First-principles data

r2SCAN run on O6SbSrV [No. 8] (remark: doubtful: two programs disagree under PBEsol) finished: electron band mass = 4.62 mₑ